Compound	Symmetry	Case	Functional	Seebeck coefficient at 600 K and a carrier concentration of 1e+18 cm⁻³ [uV/K]	Seebeck coefficient at 600 K and a carrier concentration of 1e+19 cm⁻³ [uV/K]	Seebeck coefficient at 600 K and a carrier concentration of 1e+20 cm⁻³ [uV/K]	Seebeck coefficient at 600 K and a carrier concentration of 1e+21 cm⁻³ [uV/K]
K2PdCl4	P4/mmm	holes	HSE06 with spin–orbit coupling	811	613	414	213